Computed values

cassiterite (SnO<sub>2</sub>), Ta<sub>Sn</sub>–Zn<sub>Sn</sub> complex, charge 0, spin 1/2, about Cs symmetry, nucleus: Ta with 6 O at 1.86 to 2.09 Å, part of the defect, 4.92 Å from the atom with the most spin / PBEsol on HSE06 geometries (remark: transition-metal guests' couplings missed their lab check; the isotropic part lacks core polarization) / ¹⁸¹Ta anisotropic hyperfine parameter b (A∥ = a + 2b) 0.05 MHz
a-Ga-Zn-O (cation ratio Ga:Zn = 1:5), O atom (bonded to 2 Ga and 2 Zn; 3.23 Å from the defect) at an O vacancy holding one H (charge -1; as H on metal; the missing O was bonded to 4 Zn; nearest metals Zn at 1.6 Å, Zn at 1.7 Å, Zn at 1.7 Å, Zn at 2.2 Å and Zn at 3.5 Å) / DFT-r2SCAN (remark: such values missed their lab check; a learned potential made the glass; metals trap two of the electrons, and in HSE06 such forms are almost never as stable as charge +1) / ¹⁷O quadrupolar coupling constant C_Q 2.40 MHz / quadrupolar asymmetry parameter η<sub>Q</sub> 0.78